Simulation summary

With PBEsol ΔSCF on HSE06 geometries, we obtain for a Si atom (bonded to 1 H at 1.48 Å, 1 N at 1.81 Å and 2 C at 1.82 to 1.92 Å; 5.7 Å from the defect's centre; 0.7 Å into the 4H-SiC from the interface) at interstitial H (charge -1; 2.4 Å into the amorphous SiO2 from the interface) in a stack of nitrided SiO2 on 4H-SiC(11-20) (remark: atoms' shifts narrowly missed their lab check; one small model of the interface; the frozen core made Si's shifts 12% too large in test molecules) a core-level Si 2p binding-energy shift (relative to the same atom without the defect) of -0.90 eV, an initial-state part of the Si 2p shift (relative to the same atom without the defect) of -0.89 eV and a final-state (screening) part of the Si 2p shift (relative to the same atom without the defect) of -0.01 eV. Calculations on a Si atom (bonded to 1 O at 1.66 Å and 3 Si at 2.32 to 2.35 Å; 4.9 Å from the defect's centre; 1.1 Å into the Si from the interface) at interstitial H (charge -1; 0.3 Å into the Si from the interface) in a stack of SiO2 on (110) silicon with HSE06 ΔSCF (remark: atoms' shifts narrowly missed their lab check; one small model of the interface; the frozen core made Si's shifts 12% too large in test molecules) yield a core-level Si 2p binding-energy shift (relative to the mean line inside the Si without the defect) of 0.39 eV.